1. ZnTe [P6₄22], -3.6% biaxial strain parallel to (112̄0): r2SCAN meta-GGA m_e* 0.09 m_0; vs experiment: unstrained ZnTe (cubic (Td), F-43m): electron mass 0.12 m_e (single crystal)